{"formula": "rhombohedral Co₃Ru", "sg": "R3̄m", "case": "-3% biaxial strain in the (0001) plane, other dimensions held", "xc": "optB88-vdW", "magnetic moment per atom [Bohr magnetons per atom]": 0.89}
{"formula": "tetragonal Ge₂HfO₈Zr", "sg": "I4̄m2", "xc": "PBEsol", "formation energy from the elements [eV atom⁻¹]": -2.67}
{"formula": "tetragonal CrN₂Ti", "sg": "P4/mmm", "xc": "PBEsol", "N(E) within ~0.2 eV of E_F [states/eV per atom]": 0.394, "average Fermi velocity [10⁵ m/s]": 4.922, "spin polarisation near the Fermi level [%]": 3.05, "maximum atom-resolved spin moment [μB]": 2.288}
{"formula": "GaAlInP3", "sg": "Cm", "xc": "r2SCAN", "formation energy from the elements [eV atom⁻¹]": -0.52}